DFT results

- a-InZnO (In:Zn = 2:1), In atom (bonded to 6 O; 2.64 Å from the defect) at interstitial H (charge +1; as a hydroxyl; nearest metals Zn at 2.4 Å, In at 2.5 Å, In at 2.6 Å, In at 2.7 Å and Zn at 2.8 Å): r2SCAN meta-GGA (remark: not checked against measurements; a learned potential made the glass; without the cell's charged background, about 0.2 eV higher per unit of positive charge; with the core hole its sign may differ) In 1s BE shift (initial state only) vs. mean In BE of the defect-free film 0.02 eV, initial-state contribution to the In 1s binding energy shift, referenced to the same atom with no defect present 0.33 eV
- amorphous 2:1:1 indium-gallium-zinc oxide, In atom (bonded to 6 O; 3.26 Å from the defect) at an O vacancy holding one H (charge -1; as H on metal; the missing O was bonded to 1 In and 2 Ga; nearest metals Ga at 1.9 Å, Ga at 2.0 Å, In at 2.3 Å, In at 3.0 Å and Zn at 3.5 Å): r2SCAN meta-GGA (remark: not checked against measurements; a learned potential made the glass; it may ionize in a larger cell; metals trap two of the electrons, and in HSE06 such forms are almost never as stable as charge +1; without the cell's charged background, about 0.2 eV higher per unit of positive charge; with the core hole its sign may differ) In 1s BE shift (initial state only) vs. mean In BE of the defect-free film 0.12 eV, initial-state contribution to the In 1s binding energy shift, referenced to the same atom with no defect present 0.11 eV
- amorphous In-Ga-Zn oxide (In:Ga:Zn = 1:3:6), In atom (with a share of the trapped electrons; neighbours O at 2.18, 2.19, 2.22 and 2.41 Å; nearest metal Zn at 2.59 Å; 2.67 Å from the defect) at interstitial H (charge -1; as a hydroxyl; nearest metals Zn at 2.4 Å, Zn at 2.4 Å, Ga at 2.6 Å, In at 2.7 Å and Ga at 3.0 Å): r2SCAN meta-GGA (remark: not checked against measurements; a learned potential made the glass; metals trap two of the electrons, and in HSE06 such forms are almost never as stable as charge +1; includes a lasting rearrangement of the glass; without the cell's charged background, about 0.2 eV higher per unit of positive charge; with the core hole its sign may differ) In 1s BE shift (initial state only) vs. mean In BE of the defect-free film 0.06 eV, initial-state contribution to the In 1s binding energy shift, referenced to the same atom with no defect present -0.23 eV
- amorphous 2:3:1 indium-gallium-zinc oxide, In atom (bonded to 6 O; 3.87 Å from the defect) (the lower in shift of 2 such) at an O vacancy with one H 5.5 Å away (charge +1; as H on metal; the missing O was bonded to 1 In and 2 Ga; the metals nearest to the vacant site are Ga at 1.8 Å, Ga at 2.1 Å, In at 2.3 Å, Ga at 2.8 Å and Ga at 3.3 Å): r2SCAN meta-GGA (remark: not checked against measurements; a learned potential made the glass; without the cell's charged background, about 0.2 eV higher per unit of positive charge; with the core hole its sign may differ) In 1s BE shift (initial state only) vs. mean In BE of the defect-free film -0.15 eV, initial-state contribution to the In 1s binding energy shift, referenced to the same atom with no defect present 0.37 eV
- amorphous 4:1:1 indium-gallium-zinc oxide, In atom (bonded to 5 O; to 4 O without the defect; 3.97 Å from the defect) at an O vacancy with one H 2.5 Å away (charge -1; as H on metal; the missing O was bonded to 4 In; the metals nearest to the vacant site are In at 1.9 Å, In at 2.0 Å, In at 2.0 Å, In at 2.4 Å and In at 3.7 Å): r2SCAN meta-GGA (remark: not checked against measurements; a learned potential made the glass; the structure isn't a minimum in HSE06; it may ionize in a larger cell; metals trap two of the electrons, and in HSE06 such forms are almost never as stable as charge +1; includes a lasting rearrangement of the glass; without the cell's charged background, about 0.2 eV higher per unit of positive charge; with the core hole its sign may differ) In 1s BE shift (initial state only) vs. mean In BE of the defect-free film 0.04 eV, initial-state contribution to the In 1s binding energy shift, referenced to the same atom with no defect present 0.08 eV
- amorphous In-Ga-Zn oxide (In:Ga:Zn = 1:3:2), In atom (with a share of the trapped electrons; neighbours O at 2.08, 2.16, 2.24 and 2.35 Å; nearest metal Ga at 2.70 Å; 2.13 Å from the defect) at an O vacancy with one H 3.8 Å away (charge -1; as H on metal; the missing O was bonded to 3 Ga; the metals nearest to the vacant site are Ga at 1.4 Å, In at 2.1 Å, Zn at 2.4 Å, Ga at 3.3 Å and Ga at 3.4 Å): r2SCAN meta-GGA (remark: not checked against measurements; a learned potential made the glass; metals trap two of the electrons, and in HSE06 such forms are almost never as stable as charge +1; without the cell's charged background, about 0.2 eV higher per unit of positive charge; with the core hole its sign may differ) In 1s BE shift (initial state only) vs. mean In BE of the defect-free film 0.20 eV, initial-state contribution to the In 1s binding energy shift, referenced to the same atom with no defect present 0.02 eV
- a-InGaO (In:Ga = 1:5), In atom (bonded to 5 O; 3.20 Å from the defect) at interstitial H (charge -1; as H on metal; nearest metals In at 1.8 Å, In at 2.0 Å, Ga at 2.8 Å, Ga at 2.8 Å and In at 3.2 Å): r2SCAN meta-GGA (remark: not checked against measurements; a learned potential made the glass; usually not the lowest form at this charge; includes a lasting rearrangement of the glass; without the cell's charged background, about 0.2 eV higher per unit of positive charge; with the core hole its sign may differ) In 1s BE shift (initial state only) vs. mean In BE of the defect-free film 0.18 eV, initial-state contribution to the In 1s binding energy shift, referenced to the same atom with no defect present 0.09 eV
- amorphous 10:1:1 indium-gallium-zinc oxide, In atom (bonded to 5 O; 2.47 Å from the defect) at interstitial H (charge -1; as a hydroxyl; nearest metals In at 2.3 Å, Zn at 2.4 Å, In at 2.5 Å, In at 2.7 Å and In at 2.9 Å): r2SCAN meta-GGA (remark: not checked against measurements; a learned potential made the glass; it may ionize in a larger cell; metals trap two of the electrons, and in HSE06 such forms are almost never as stable as charge +1; includes a lasting rearrangement of the glass; without the cell's charged background, about 0.2 eV higher per unit of positive charge; with the core hole its sign may differ) In 1s BE shift (initial state only) vs. mean In BE of the defect-free film 0.08 eV, initial-state contribution to the In 1s binding energy shift, referenced to the same atom with no defect present 0.16 eV
- a-InZnO (In:Zn = 5:1), In atom (bonded to 5 O and 1 H; to 6 O without the defect; 2.13 Å from the defect) at an O vacancy holding one H (charge +1; as H on metal; the missing O was bonded to 2 In and 2 Zn; nearest metals Zn at 1.9 Å, In at 2.2 Å, In at 2.3 Å, Zn at 2.7 Å and In at 3.8 Å): r2SCAN meta-GGA (remark: not checked against measurements; a learned potential made the glass; without the cell's charged background, about 0.2 eV higher per unit of positive charge; with the core hole its sign may differ) In 1s BE shift (initial state only) vs. mean In BE of the defect-free film 0.09 eV, initial-state contribution to the In 1s binding energy shift, referenced to the same atom with no defect present 0.37 eV
- amorphous In-Ga oxide (In:Ga = 2:1), In atom (bonded to 6 O; 3.08 Å from the defect) at an O vacancy with one H 4.4 Å away (charge +1; as H on metal; the missing O was bonded to 1 In and 2 Ga; the metals nearest to the vacant site are Ga at 2.1 Å, Ga at 2.5 Å, In at 2.7 Å, In at 3.1 Å and Ga at 3.2 Å): r2SCAN meta-GGA (remark: not checked against measurements; a learned potential made the glass; without the cell's charged background, about 0.2 eV higher per unit of positive charge; with the core hole its sign may differ) In 1s BE shift (initial state only) vs. mean In BE of the defect-free film 0.18 eV, initial-state contribution to the In 1s binding energy shift, referenced to the same atom with no defect present 0.05 eV
- amorphous 3:2:1 indium-gallium-zinc oxide, In atom (neighbours O at 2.13, 2.14, 2.19 and 2.23 Å; H at 1.83 Å; nearest metal Ga at 2.96 Å; 1.83 Å from the defect) at an O vacancy holding one H (charge -1; as H on metal; the missing O was bonded to 2 In and 1 Ga; nearest metals Ga at 1.7 Å, In at 1.8 Å, In at 2.2 Å, Ga at 3.1 Å and Ga at 3.4 Å): r2SCAN meta-GGA (remark: not checked against measurements; a learned potential made the glass; it may ionize in a larger cell; metals trap two of the electrons, and in HSE06 such forms are almost never as stable as charge +1; without the cell's charged background, about 0.2 eV higher per unit of positive charge; with the core hole its sign may differ) In 1s BE shift (initial state only) vs. mean In BE of the defect-free film 0.30 eV, initial-state contribution to the In 1s binding energy shift, referenced to the same atom with no defect present 0.21 eV
- reduced-density amorphous InGaZnO4 (ρ = 5.53 g cm⁻³), In atom (bonded to 4 O; to 5 O without the defect; 3.31 Å from the defect) at an O vacancy with one H 2.7 Å away (charge -1; as H on metal; the missing O was bonded to 2 In and 1 Zn; the metals nearest to the vacant site are Zn at 1.7 Å, In at 1.7 Å, In at 2.3 Å, Zn at 3.2 Å and In at 3.3 Å): r2SCAN meta-GGA (remark: not checked against measurements; a learned potential made the glass; metals trap two of the electrons, and in HSE06 such forms are almost never as stable as charge +1; without the cell's charged background, about 0.2 eV higher per unit of positive charge; with the core hole its sign may differ) In 1s BE shift (initial state only) vs. mean In BE of the defect-free film 0.48 eV, initial-state contribution to the In 1s binding energy shift, referenced to the same atom with no defect present -0.01 eV